Calculated properties

r2SCAN + spin-orbit coupling predicts that NaMgCrF6 (space group P-31c) has an orbital magnetic moment of chromium with spins along c of -0.026 μ_B and an orbital moment μL of Cr with magnetisation parallel to [1 1̄ 0] of -0.025 μ_B.
r2SCAN meta-GGA gives Sc3HfZn8 (space group P3m1) a nearest-neighbour spacing d(Zn–Zn) of 2.53 Å, a shortest Sc–Zn distance of 2.98 Å and a shortest Hf–Zn distance of 3.00 Å.
r2SCAN+U predicts that Cs₂KNpCl₆ (space group R3̄m, rhombohedral) has an E_f of -2.35 eV/atom.
r2SCAN+rVV10 gives K₄BiF (space group Cmcm, orthorhombic) a mean Bader effective charge QB of K of 0.74 e, a mean Bader effective charge QB of Bi of -2.06 e and a mean Bader effective charge QB of F of -0.89 e.
r2SCAN meta-GGA gives YCuIn₅ (space group P4/mmm, tetragonal) a B0 of 64 GPa.
r2SCAN meta-GGA gives TaCrAlC (space group P6₃mc, hexagonal) a mean Bader effective charge QB of Ta of 0.95 e, a mean Bader effective charge QB of Cr of 0.82 e, a mean Bader effective charge QB of Al of -0.02 e and a mean Bader effective charge QB of C of -1.75 e.
r2SCAN meta-GGA gives ScMgPd₂Al₂ (space group P3̄m1, trigonal) an unscreened Drude ħω_p of 5.84 eV, a lowest plasmon energy of 14.08 eV, a plasmonic figure of merit −ε′/ε″ at 633 nm of 0.88, a solar-weighted absorptance of an optically thick sample of 35 %, a visible light transmission (VLT) through a 10 nm film of 42 % and a width of the energy range where the principal components of Re ε differ in sign of 0.00 eV.
r2SCAN meta-GGA predicts that ScPd2Ga (space group Fm-3m) (remark: metallic, and in good metals electrons carry most of the heat) has a Pugh's ratio B/G of 4.02, a compressional wave velocity of 4.70 km s⁻¹, a S-wave velocity VS of 2.03 km s⁻¹, a mean sound speed of 2.29 km s⁻¹, a Debye characteristic temperature of 272 K and a glass limit of κ_lat of 0.77 W/(m·K).
r2SCAN meta-GGA predicts that ScAgAu4 (space group C2/m) has a real dielectric function ε1(633 nm) of -3.4 and an ε2 at 633 nm of 13.
r2SCAN meta-GGA gives Ti₂Co₃ (space group I4/mmm, tetragonal) a magnetic moment per atom of 0.63 Bohr magnetons per atom.
r2SCAN meta-GGA predicts that V₄C₂AsS (space group P6̄m2, hexagonal) has an average volume per atom of 11.5 A^3/atom.
r2SCAN+rVV10 predicts that KSr₂YI₈ (space group P2/m, monoclinic) has an absolute value of eQV_zz/h at the strontium nucleus of 9.30 MHz, a highest Sr NQR frequency of 1.44 MHz, an Y-site Vzz of 3.68 ×10²¹ V/m² and a quadrupole asymmetry parameter for yttrium of 0.24.